{"compound": "CH3-functionalized silicon (111) with a single Si-CH3 bond at each outermost atom", "system": "etch step (*Si)3Si(CH3) + H2O(g) + H2O(g) → (*Si)2Si(CH3)(OH) + *SiH + H2O(g) (H2O breaking the Si-Si back bond, with a second H2O as the proton's relay), cell area 1.15 nm²", "method": "rev-vdW-DF2//r2SCAN+rVV10", "remark": "r2SCAN+rVV10 missed its lab check on barriers; a higher saddle may lie on the way; the saddle covers only a later part of the step", "activation energy from the adsorbed state [eV]": 3.46, "E(TS) − E(separated reactants) [eV]": 3.01}
{"compound": "pristine TiN(100)", "system": "reaction Mo(cht)(CO)3 → C10H7MoO3* + H* (by C-H scission, with the H going to the surface's N; Mo(cht)(CO)3 = tricarbonyl(cycloheptatriene)molybdenum), surface cell area 1.16 nm²", "method": "optB88-vdW//r2SCAN+rVV10", "remark": "r2SCAN+rVV10 missed its lab check on barriers; the adsorbed molecule has a nearly broken bond", "activation barrier from the adsorbed state [eV]": 1.88}
{"compound": "amorphous SiO2 with 4.1 OH per nm²", "system": "reaction Al(iBu)3 → AlC8H18* + C4H9* (Al(iBu)3 = triisobutylaluminium), 1.45 nm² cell", "method": "r2SCAN+rVV10", "remark": "this method missed its lab check on barriers; one patch of a glass that a learned potential made; the slab has a lower form", "activation barrier from the adsorbed state [eV]": 1.25, "apparent barrier (transition state vs. separated reactants) [eV]": -0.25}
{"compound": "clean germanium (001) surface with a 2×1 reconstruction", "system": "reaction Si3H8(g) → SiH(SiH3)2* + H* (dissociative adsorption) at neighbouring atoms of two dimers in one row (bare Ge and bare Ge), 2.56 nm² supercell", "method": "HSE06-D3(BJ)//r2SCAN+rVV10", "remark": "r2SCAN+rVV10 missed its lab check on barriers", "activation energy from the adsorbed state [eV]": 0.82, "apparent activation energy (TS relative to the separated reactants) [eV]": -0.25, "reverse activation barrier Ea(rev) [eV]": 1.69, "overall energy barrier (largest rise from any state to a later one) [eV]": 0.82}
{"compound": "bare W(110)", "system": "reaction C5H5* + H* → CpH (ligand's removal by adsorbed hydrogen; following CpH → C5H5* + H*), 1.13 nm² cell", "method": "rev-vdW-DF2//r2SCAN+rVV10", "remark": "not checked against measurements", "activation energy barrier (Ea) [eV]": 0.90, "ΔE‡_rev (adsorbed products) [eV]": 0.15, "effective energy barrier including the desorption step (largest climb from any state to any later state) [eV]": 3.19}
{"compound": "hydrogen-covered silicon (001)-2×1 surface with its in-plane lattice parameter changed by −3.0%", "system": "reaction Sn (second layer) + Si (top layer) → Sn (top layer) + Si (second layer) (direct exchange between the top two layers; the two bonded atoms swap places directly, with no adatom or vacancy to help), 2.22 nm² supercell", "method": "r2SCAN+rVV10", "remark": "not checked against measurements", "activation energy barrier (Ea) [eV]": 2.46, "reverse activation barrier Ea(rev) [eV]": 2.54}
{"compound": "amorphous Si3N4 surface with 4.3 NH2 nm⁻² and 4.3 NH nm⁻²", "system": "reaction tBuCOOH → O2CtBu* + H* (by O-H scission, opening one of the surface's Si-N bonds; tBuCOOH = pivalic acid), surface cell area 1.16 nm²", "method": "optB88-vdW//r2SCAN+rVV10", "remark": "r2SCAN+rVV10 missed its lab check on barriers; its edge-sharing tetrahedra may be unusually reactive; one patch of a glass that a learned potential made; the slab has a lower form", "activation barrier from the adsorbed state [eV]": 0.45, "apparent barrier (transition state vs. separated reactants) [eV]": -0.69}
{"compound": "pristine Cu2O(111) surface", "system": "ligand transfer O* + Hacac → O-H* + acac*, which hands acac to a top Cu atom (originally bonded to 1 O), 1.24 nm² supercell", "method": "HSE06-D3(BJ)//r2SCAN+rVV10", "remark": "not checked against measurements", "activation energy from the adsorbed state [eV]": -0.02, "energy of the transition state relative to the isolated reactants [eV]": -1.59, "barrier height for the reverse reaction [eV]": 0.03}
{"compound": "SiO2 (amorphous, Si:OH = 6:1, model formula Si36O75H6)", "system": "reaction Si-O + H2O → Si-OH + H-O of one molecule with one Si-O bond, at the bond giving the lowest saddle point located", "method": "rev-vdW-DF2 on r2SCAN+rVV10 geometries", "remark": "barely checked against measurements; the glass is a bond-switching model; probably about 0.2 eV too low, to judge by coupled cluster on molecules", "ETS − E(lowest state of the molecule beside the bond) [eV]": 0.73}
{"compound": "H/Si0.5Ge0.5(100)-(2×1) (two H per dimer, one on each atom)", "system": "reaction Si-H* + GeH4 → Si-GeH3* + H2, surface cell area 1.22 nm²", "method": "ωB97M-V//r2SCAN+rVV10", "remark": "r2SCAN+rVV10 missed its lab check on barriers; one random arrangement of the alloy; other bonds change too", "activation barrier from the adsorbed state [eV]": 2.68, "apparent barrier (transition state vs. separated reactants) [eV]": 2.40}
{"compound": "hydroxylated monoclinic-phase HfO2 (-111), OH site density 2.3 per nm² terminal plus 2.3 per nm² bridging", "system": "reaction O-H* + Zr(NMe2)4 → O-Zr(NMe2)3* + HNMe2 (first ligand exchange), 1.31 nm² supercell", "method": "ωB97M-V//r2SCAN+rVV10", "remark": "r2SCAN+rVV10 missed its lab check on barriers", "activation energy from the adsorbed state [eV]": 0.11, "apparent activation energy (TS relative to the separated reactants) [eV]": -3.30, "ΔE‡_rev (adsorbed products) [eV]": 0.42}
{"compound": "a-Si:H with 10 at.% H (H12Si108 model)", "system": "reaction Si-H + H2 → Si-H + H2 of one molecule with one Si-H bond, at one 1.5 Å bond picked for a low product, with the attacked Si bonded to 1 H and 3 Si, and the leaving H to 1 Si", "method": "PBE0-D3(BJ) on r2SCAN+rVV10 geometries", "remark": "barely checked against measurements; a learned potential made the glass; other bonds change too; probably about 0.2 eV too low, to judge by coupled cluster on molecules", "ETS − E(lowest state of the molecule beside the bond) [eV]": 2.53}